We ran HSE06 ΔSCF on r2SCAN+rVV10 geometries on a surface Si atom (bonded to Si and 2 Ge, and to As of the adsorbate; 0.4 Å below the adsorbate-free surface's top heavy atom) beside reacted AsH3 (split into AsH2 (on Si) and H (on Si)) on bare Si0.5Ge0.5(100) in the p(2×2) buckled-dimer reconstruction (surface coverage 0.82 nm⁻²) (remark: its lab check passed, but had no case like this; one random arrangement of the alloy; other products may be lower) and found that its Si 2p3/2 BE (vs. E_vac of the adsorbate-free surface, one-point calibration to experiment) is 104.11 eV and its Si 2p3/2 binding energy shift relative to the substrate peak is -0.11 eV.
When a surface Si atom (bonded to 4 Ti and 2 Si, and to 2 C and Co of the adsorbate; level with the adsorbate-free surface's top heavy atom) beside intact adsorbed dicobalt hexacarbonyl tert-butylacetylene on pristine (001) facet of C54-type TiSi2 (surface coverage 0.64 nm⁻²) is calculated with PBEsol ΔSCF on r2SCAN+rVV10 geometries (remark: its lab check passed, but had no case like this; the thin slab distorts; the surface is metastable, as it has a lower form; partly dissociated, with a bond stretched by over 18%), the Si 2p3/2 binding energy (referenced to the Fermi level, calibrated to one measured line) is 99.82 eV and the Si 2p3/2 binding energy shift relative to the substrate peak is 0.66 eV.
When a Si atom (bonded to O and 3 C) of intact adsorbed SiMe3(OMe) on clean anatase TiO2(101) surface (surface coverage 0.86 nm⁻²) is calculated with PBEsol ΔSCF on r2SCAN+rVV10 geometries (remark: its lab check passed, but had no case like this), the Si 2p3/2 BE (vs. E_vac of the adsorbate-free surface, one-point calibration to experiment) is 106.63 eV.
We ran PBEsol ΔSCF on r2SCAN+rVV10 geometries on a Si atom (in F2Si; bonded to 2 F, and to C and Si of the surface) of reacted SiF2 (turned into CH3F2Si (with CH3 from the slab, on Si)) on α-cristobalite SiO2(101) with 2.4 OSiMe3 and 2.4 OH per nm² (coverage 0.61 per nm²) (remark: its lab check passed, but had no case like this; one of several forms of this termination; other products may be lower) and found that its Si 2p3/2 BE (vs. E_vac of the adsorbate-free surface, one-point calibration to experiment) is 106.84 eV and its Si 2p3/2 binding energy shift relative to the substrate peak is -0.74 eV.